PBEsol ΔSCF on r²SCAN+rVV10 geometries gives a Hf atom (in Cl2Hf; bonded to 2 Cl, and to 3 O of the surface) of the adsorbed product of the step O-H* + O-HfCl3* → (O)2HfCl2* + HCl (earlier: HfCl4 binds at O-H and loses Cl as HCl) on hydroxylated monoclinic HfO₂(001) surface (7.6 bridging OH/nm²) (at a coverage of 0.95/nm²) (remark: its lab check passed, but had no case like this; the product may have lower forms; less sure for a transition metal in a compound) an E_B(Hf 4f7/2) − E_B(substrate Hf 4f7/2) of 0.25 eV.